Within r²SCAN+D3(BJ), triclinic Ta₂AgF₁₂ (space group P-1) is found to have an electronic density of states near the Fermi level (within about 0.4 eV) of 0.195 states/eV per atom.
Within PBEsol, a Pd substitutional on Cu (Pd_Cu) in tetragonal Ti₃Ru₂Cu (space group P4/mmm) (substituted fraction x = 1/4) is found to have an electronic density of states near the Fermi level (within about 0.4 eV) of 0.672 states/eV per atom.